Calculated properties

DFT (PBEsol) predicts that Y3TiO in Pm-3m has a DOS within ~0.2 eV of EF of 1.306 states/eV per atom, a spin polarization near EF of 5.25 %, an isotropic shear modulus μ (Hill approximation) of 41.94 GPa, a Hill-averaged Young's modulus of 106.0 GPa, a second-order elastic constant C11 of 110.4 GPa and a second-order elastic constant C12 of 57.09 GPa.

DFT (PBEsol) gives A15 Nb3Al in Pm-3n (-1.5% uniaxial strain along [001]) a DOS within ~0.2 eV of EF of 1.446 states/eV per atom, a strain energy Es of 1.525 meV/atom and a stress along the uniaxial loading direction (positive for tension) of -2.580 GPa.

r2SCAN meta-GGA gives NbPdSi in Imma a DOS within ~0.2 eV of EF of 0.546 states/eV per atom.

HSEsol+SOC gives CoCuAl2 intermetallic in Cmme a DOS within ~0.2 eV of EF of 0.067 states/eV per atom.

rMS-RPBEl gives Sr2InBi5 intermetallic in I4/mmm (started as I4/mmm) a DOS within ~0.2 eV of EF of 0.555 states/eV per atom.

HSE06 hybrid DFT gives yttrium rhenium platinum silicide (Y2RePt3Si4) in P-4m2 (+4.5% biaxial strain in the (001) plane, other dimensions held) a DOS within ~0.2 eV of EF of 0.299 states/eV per atom, a strain energy Es of 76.40 meV/atom and a mean in-plane stress σ∥ (positive = tensile) of 14.48 GPa.

DFT (PBEsol) predicts that Ta2Nb5 in C2/m has a DOS within ~0.2 eV of EF of 1.393 states/eV per atom.

DFT-LDA predicts that Cd2PbSeTe2 in I4/mmm (on the lattice of PbGe2SeTe2) has a DOS within ~0.2 eV of EF of 0.320 states/eV per atom.

HSE06 hybrid DFT gives Sc2TaCo intermetallic in Imm2 a DOS within ~0.2 eV of EF of 0.453 states/eV per atom and an average Fermi velocity of 4.533 10⁵ m/s.

WC gives plutonium selenide (PuSe) in Pm-3m a DOS within ~0.2 eV of EF of 1.743 states/eV per atom, an average Fermi velocity of 1.016 10⁵ m/s, a spin polarization near EF of 91.95 % and a largest local magnetic moment (spin contribution) of 5.332 μB.

rev-vdW-DF2 gives Zn2Ir2VTiMg2 in P-4m2 a DOS within ~0.2 eV of EF of 0.725 states/eV per atom.

r2SCAN meta-GGA predicts that Fe7Ni in Cmmm has a DOS within ~0.2 eV of EF of 0.724 states/eV per atom, a spin polarization near EF of -60.50 % and a largest local magnetic moment (spin contribution) of 2.716 μB.

DFT-LDA gives Pd2Te3 in R-3m a DOS within ~0.2 eV of EF of 0.502 states/eV per atom.

LAK gives AuCu2Al3 in P4/mmm a DOS within ~0.2 eV of EF of 0.218 states/eV per atom.

HISS gives Ti3Ru4Zn intermetallic in R-3m a DOS within ~0.2 eV of EF of 0.460 states/eV per atom.

r2SCAN meta-GGA predicts that WPt4 intermetallic in I4/m (+1.2% biaxial strain in the (110) plane) has a DOS within ~0.2 eV of EF of 0.822 states/eV per atom, a strain energy Es of 5.389 meV/atom and a mean in-plane stress σ∥ (positive = tensile) of 4.620 GPa.